{"compound": "(10-12) hexagonal AcBeGe surface", "space_group": "P63/mmc", "method": "r2SCAN+rVV10", "vacuum work function [eV]": 3.17}
{"compound": "trigonal LuNaTe2", "space_group": "P-3m1", "method": "HSE06", "calculated minimum direct band gap [eV]": 2.89}